Computed values

intermetallic MnIn<sub>12</sub> (Im-3, #204) by DFT (PBEsol) => bulk modulus 45 GPa
sodium lithium sulfide (NaLiS) (F-43m, #216) by PET-MAD-S 1.6+D3(BJ) (machine-learned potential) => aggregate compressional wave velocity V<sub>P</sub> 5.697 km s⁻¹, isotropic aggregate V<sub>S</sub> 3.014 km s⁻¹, Debye temperature Θ<sub>D</sub> from the average sound velocity 375.8 K
MgNbVO<sub>2</sub>F<sub>8</sub> (Cm, #8), +3.6% strain along the [100] axis, no transverse cell relaxation by DD-PBE0 => theoretical VBM–CBM gap 7.74 eV
SiO<sub>2</sub> (I4<sub>1</sub>/amd, #141) by DFT (PBEsol) => lowest zone-center optical phonon frequency (negative if imaginary) 337.5 cm⁻¹
intermetallic MgCu (P4/mmm, #123), constrained to the MgNi lattice by DFT (PBEsol) => lowest zone-center optical phonon frequency (negative if imaginary) 279.4 cm⁻¹
Sn<sub>2</sub>Ge<sub>2</sub>STe<sub>2</sub>Se (Pm, #6) by r²SCAN+rVV10 => theoretical VBM–CBM gap 0.62 eV
magnesium cadmium sulfide (Mg<sub>2</sub>CdS<sub>3</sub>) (Cc, #9) by hybrid DFT (HSE06) => highest phonon frequency at q = 0 for the cell used in the calculation 345.7 cm⁻¹, formation energy referenced to the F-43m phases of CdS and MgS -0.792 meV atom⁻¹
In6N2P2SbAs (P1) by DFT (PBEsol) => lowest zone-center optical phonon frequency (negative if imaginary) 45.71 cm⁻¹
strontium aluminum germanide (Sr<sub>2</sub>Al<sub>3</sub>Ge) (R-3m, #166), constrained to the Sr<sub>2</sub>Al<sub>3</sub>Sn lattice by rSCAN => theoretical VBM–CBM gap 0.00 eV
MgSeO4 (Cmcm) by MN12-SX => theoretical lowest direct band-gap energy E<sub>dir</sub> 5.625 eV
MgO2 (Pa-3), -3% biaxial strain in the (001) plane by DFT (r2SCAN) => strain energy E<sub>s</sub> 18.33 meV atom⁻¹, average in-plane stress (σ<sub>xx</sub> + σ<sub>yy</sub>)/2 (tensile > 0) -10.51 GPa
Ca2Au2SeTeF2 (P4mm) by DFT (r2SCAN) => ρ 7.673 g/cm³, mean NN distance 2.615 Å, unit-cell edge length a 4.033 Å, c lattice constant 9.561 Å, mean bond length between the Au site and its 8 nearest neighbours 2.865 Å